| Formula | Space group | Case | Theory | Remark | Result |
|---|---|---|---|---|---|
| PdTi4S8 | F-43m, no. 216 | neutral Pd vacancy, 52-atom cell | GFN1-xTB (tight binding) | - | computed gap between filled and empty levels 0.000 eV |
| Pd2Te2SeS | P21 | (100) surface, 18.3 Å film | hybrid DFT (HSE06) | doubtful: this k-mesh is coarse for a metal | work function 5.0 eV |